With HSE06+D3(BJ)//r2SCAN+rVV10, we obtain for Ta_2 on single-layer WSe$_{2}$ (lowest form found, unreacted with the surface) (remark: the same calculation in r2SCAN+rVV10 missed its lab check; rests on an intact structure that is metastable against reacting with the surface; the flat form isn't level) a binding energy per atom against isolated adatoms (positive if bound) of 1.30 eV, an energy to detach one atom as an isolated adatom of 2.60 eV and a binding energy per atom against free atoms (positive if bound) of 3.28 eV.
Calculations on Cu_4 cluster on Si(111):H with each top-layer Si atom bonded to one H (lowest form found, unreacted with the surface) with r2SCAN+rVV10 (remark: this method missed its lab check; an atom lies within the surface; includes the cost of raising sunken adatoms to the surface; rests on an intact structure that is metastable against reacting with the surface) yield a binding energy per atom against isolated adatoms (positive if bound) of 0.36 eV and an energy to detach one atom as an isolated adatom of 1.04 eV.